CuN₂O₆ (Fdd2, No. 43); r2SCAN+U+rVV10; formation energy per atom -0.42 eV/atom; vs measured: CuN2O6 (phase not stated): formation enthalpy = -302.9 kJ/mol (298 K)
CuH₅LaNa (Ama2, No. 40); r2SCAN+rVV10; formation energy per atom -0.39 eV/atom
IrS2 (P-3m1); optB86b-vdW; formation energy per atom -0.35 eV/atom; vs measured: IrS2 (Pnma): formation enthalpy = -133.1 kJ/mol (298.15 K)
NaHf7Si7Te7 (C2/c); r²SCAN; formation energy per atom -0.81 eV/atom
O₆Sr₃W (P2₁/c, No. 14); r²SCAN; formation energy per atom -3.00 eV/atom
Cd₃PdSr₄ (P4/mmm, No. 123); r2SCAN+rVV10; formation energy per atom -0.36 eV/atom
AcNbO₄ (P2/c, No. 13); PBEsol; formation energy per atom -3.18 eV/atom
CrCo4GeB2 (I4/mcm); r²SCAN; formation energy per atom -0.10 eV/atom
As₃LiSi₃ (P6₃/m, No. 176); r2SCAN+rVV10; formation energy per atom -0.23 eV/atom
F₄Li₂Zn (P4₁22, No. 91); r²SCAN; formation energy per atom -2.92 eV/atom
Bi3SnTa3WO16 (P-1); r²SCAN; formation energy per atom -2.33 eV/atom
CuGeK₂NaSi₃ (Pmn2₁, No. 31); r²SCAN; formation energy per atom -0.11 eV/atom